Q: What does r²SCAN+rVV10 give for the band of the O-H stretch of OH bonded to Y (one mode per cell) at the reacting site before the step Y-O-H* + HfCl4 → Y-O-HfCl3* + HCl (earlier: YCp3 binds at O-H and loses Cp as CpH, then H2O replaces the grafted group's Cp with OH, releasing CpH (twice)) on α-cristobalite SiO2(101) with 4.9 single silanols per nm² (1.6 nm² cell) (remark: not checked against measurements; one OH had gained or lost an atom beforehand, which the equation doesn't show; noisy force constants)?
A: The infrared intensity (per cell, field normal to the surface) is 72 km/mol.